Simulation summary

Ir2CuAl (space group Fm-3m) by MACE-MPA-0 (machine-learned potential) → min. optical phonon freq. at Γ (imag. as negative) 128.7 1/cm
VNi2Si2 (space group I4/mmm, no. 139) by WC → DOS near E_F (about ±0.2 eV) 0.546 states/eV per atom, spin polarization around the Fermi energy -15.37 %, maximum local spin moment 0.750 μ_B